Calculated properties

orthorhombic Sr₃InAlSi₂ (Imm2, no. 44), (010) surface, 9.5 Å film by HSE12s → density of states within about 0.2 eV of the Fermi level 0.431 states/eV per atom
YZrCo2 (P4/mmm), (110) surface, 6.8 Å film by r2SCAN meta-GGA → density of states within about 0.2 eV of the Fermi level 0.836 states/eV per atom, spin polarisation near the Fermi level -19.11 %
Cr₃Pd₂, (110)-cut slab, about 8 Å thick, with V for the outermost Cr by r2SCAN meta-GGA → density of states within about 0.2 eV of the Fermi level 0.900 states/eV per atom
W2ReS3Se3 (Cm), sheet, 2 layers by HSE06+D3(BJ) → density of states within about 0.2 eV of the Fermi level 0.201 states/eV per atom
MgGa (Cmcm), (010) surface, 9.8 Å film by r2SCAN meta-GGA (remark: doubtful) → density of states within about 0.2 eV of the Fermi level 0.366 states/eV per atom
tetragonal CaLa₄N₄ (I4/m, no. 87) by v2-sregTM → density of states within about 0.2 eV of the Fermi level 0.563 states/eV per atom
MoNiB₂, (001)-cut slab, about 13 Å thick (on the ordered crystal's own axes), with Pt for the outermost Ni by r2SCAN meta-GGA → density of states within about 0.2 eV of the Fermi level 0.370 states/eV per atom
tetragonal YPdBC (P4/nmm, no. 129) by r2SCAN meta-GGA → density of states within about 0.2 eV of the Fermi level 0.191 states/eV per atom
TiRh2, (010) film, about 8 Å thick, with Co for the outermost Rh by r2SCAN meta-GGA (remark: doubtful) → density of states within about 0.2 eV of the Fermi level 0.688 states/eV per atom, spin polarisation near the Fermi level -29.89 %, largest spin moment on one atom 1.969 μB
orthorhombic Y₂PdGe (Amm2, no. 38), (110) surface, 11.5 Å film by GGA-PBEsol → density of states within about 0.2 eV of the Fermi level 0.616 states/eV per atom
tetragonal In₃BiTe₄ (I4/mmm, no. 139), (100) surface, 9.4 Å film by r2SCAN meta-GGA → density of states within about 0.2 eV of the Fermi level 0.547 states/eV per atom
Hf4Ru3Ir (I4/mmm), (100) surface, 4.6 Å film by r2SCAN meta-GGA → density of states within about 0.2 eV of the Fermi level 0.574 states/eV per atom